DFT results

[r2SCAN+rVV10] (100) surface of Si0.5Ge0.5 in the 2×1 reconstruction with one H at each end of every dimer, etch step (*Ge)(*Si)(*SiH)Ge(OH) + H2O(g) + H2O(g) → (*Ge)(*SiH)Ge(OH)2 + *SiH + H2O(g) (H2O breaking the Ge-Si back bond, with a second H2O as the proton's relay), at the Ge that starts bonded to O at 1.81, Si at 2.40, Si at 2.48 and Ge at 2.45 Å, whose 2.40 Å bond breaks, 1.22 nm² cell (remark: one random arrangement of the alloy): Ge-O distance at the transition state (a bond that the reaction forms) = 1.87 Å, O-H distance at the transition state (a bond that the reaction forms) = 1.05 Å, Si-H distance at the transition state (a bond that the reaction forms) = 1.80 Å, O-H bond length at the saddle point, shorter of two broken bonds = 1.23 Å, O···H distance in the TS, longer of the two bonds that break = 1.42 Å, germanium–silicon separation in the transition state for the bond that breaks = 3.30 Å